First-principles data

YGaSc4N6 [No. 13], 2 + 2 superlattice / PBE / mean Y–neighbor distance (6 nearest neighbors): 2.351 Å / mean Ga–neighbor distance (6 nearest neighbors): 2.272 Å